Computed values

Q: What does HSE06+D3 give for MgGe₄Se₂ in R-3m?
A: The calculated least direct gap is 0.87 eV, the density is 4.98 g/cm³ and the energy above competing phases is 17 meV/atom.

Q: What does DFT-LDA give for LiMg₂SbP in Cmcm?
A: The shear modulus is 27 GPa and the Young's modulus is 68 GPa.

Task: estimate the phonons at Γ and the response to a field (r2SCAN+rVV10) result for Se₂S in P2/c (temperature: 600, bands: hse06, carriers: holes, doping: 19).
Answer: static permittivity, as AMSET was given it 7.9 and polar phonon's effective energy 17 meV

Q: What does HSE06 hybrid DFT give for HfW2O8 in Pma2?
A: The calculated least direct gap is 1.92 eV.